## Au1 Cu2 F8 (P1̄)
r²SCAN+rVV10 results
computed whole band gap of the insulating spin: 2.34 eV